As1 Eu1 Ga1 Ru2 in I4mm, no. 107, (001) plane strained biaxially by +1.5% by PBE => net magnetic moment 1.37 μB per atom
Co1 La1 O3 in Imma, no. 74, (010) plane strained biaxially by -4.5% by PBE => net magnetic moment 0.14 μB per atom [measured: Co1 La1 O3 (phase not stated): saturation moment per atom 0.14 μB (film, 10 K, epitaxially strained on LSAT(111))]
Fe1 Mn1 Ni1 in I4mm, no. 107 by PBE => net magnetic moment 0.00 μB per atom
K1 Se2 V1 in R3m, no. 160 by PBE => net magnetic moment 0.50 μB per atom
Co1 Ru3 Si4 in Pm, no. 6 by PBE => net magnetic moment 0.07 μB per atom
Cr3 O8 Si1 in Pmmm, no. 47, +2.4% [001] uniaxial strain, lateral dimensions fixed by PBE => net magnetic moment 0.50 μB per atom
Bi1 Ce2 O2 in I4/mmm, no. 139 by revPBE => net magnetic moment 0.22 μB per atom
O4 Ti1 V1 in Pmn21, no. 31, (001) plane strained biaxially by +1% by PBE => net magnetic moment 0.17 μB per atom
Cr2 Si1 in P-3m1, no. 164, (11-20) biaxial strain, ε_∥ = -2.4%, ε_⊥ = 0 by PBE (remark: doubtful) => net magnetic moment 0.52 μB per atom
Co2Te3 in R-3 by PBE+D2 => net magnetic moment 0.11 μB per atom
Ag2MnSnS4 in I-42m by LDA => net magnetic moment 0.56 μB per atom
Al2 Co1 Pt2 Ti1 in Amm2, no. 38 by PBE => net magnetic moment 0.02 μB per atom
SrEuAl8 in Cmmm, -4.5% biaxial strain in the (001) plane by PBE => net magnetic moment 0.69 μB per atom
Co2 Fe2 Pt1 in I4mm, no. 107, lattice parameters set to Fe2Co2Ni values by rSCAN => net magnetic moment 1.72 μB per atom
Heusler MnFe2Al in Fm-3m, +2.4% uniaxial strain along [110] by LDA (remark: not the ground state) => net magnetic moment 0.51 μB per atom [measured: unstrained MnFe2Al (L2_1, Fm-3m): saturation moment per atom 0.395 μB]
Mo1 O4 Si1 in Cmmm, no. 65, lattice parameters set to MoGeO4 values by r²SCAN => net magnetic moment 0.00 μB per atom
Eu1 Gd2 S4 in I-42d, no. 122 by PBE+U => net magnetic moment 3.00 μB per atom
C5 Cr4 Hf1 in R-3m, no. 166 by PBE => net magnetic moment 0.62 μB per atom
B1 Fe1 Mo1 in Fmmm, no. 69, (001) plane strained biaxially by +3% by PBE => net magnetic moment 0.00 μB per atom
KCr4O8 in I4/m by r²SCAN => net magnetic moment 0.69 μB per atom [measured: saturation moment per atom 0.68 μB]
O3 Sr1 V1 in Pm-3m, no. 221, lattice parameters set to SrMoO3 values by PBE => net magnetic moment 0.12 μB per atom
As1 Au2 Ga1 Gd2 in P-6m2, no. 187 by r²SCAN => net magnetic moment 2.40 μB per atom
Co2 O5 Zn3 in P-1, no. 2 by PBE+U => net magnetic moment 0.00 μB per atom
Mo3CrN4 in C2/m, +1.5% uniaxial strain along [0001] by r2SCAN+rVV10 => net magnetic moment 0.00 μB per atom
Co1 Hf1 Si1 in F-43m, no. 216 by PBE => net magnetic moment 0.00 μB per atom
CuCrO2 in C2/m, +1.6% uniaxial strain along [001] by LDA+U => net magnetic moment 0.00 μB per atom
Eu1 Nb2 O7 Sr1 in Cmc21, no. 36 by PBE+U => net magnetic moment 0.64 μB per atom
Co1 F6 Ti1 in Fm-3m, no. 225, (001) biaxial strain, ε_∥ = -4.5%, ε_⊥ = 0 by r²SCAN (remark: not the ground state) => net magnetic moment 0.38 μB per atom
Br3 V1, 2D sheet by LAK => net magnetic moment 0.50 μB per atom
Cr1 N5 Ti3 Zr1 in I4mm, no. 107 by RPBE => net magnetic moment 0.24 μB per atom
Ba1 Mn1 O3 in P63cm, no. 185 by PBE => net magnetic moment 0.60 μB per atom
Co3 Fe4 Pt1 in Cmmm, no. 65 by r²SCAN => net magnetic moment 2.29 μB per atom